{"compound": "tetragonal IrRu₂Sc₃", "space_group": "No. 123", "system": "(110) surface, 6.7 Å thick film", "method": "r²SCAN", "N(E) within ~0.2 eV of E_F [states/eV per atom]": 0.868}